{"compound": "Tm₃Cu₄Si₄ (thulium copper silicide)", "space_group": "Immm, No. 71", "system": "(121) surface plane", "method": "r²SCAN", "remark": "on (121), nearest to Si and Tm", "r2SCAN activation energy for dissociation of adsorbed NH₃ [eV]": 1.04, "ETS for NH₃ dissociation in r2SCAN [eV]": -0.17}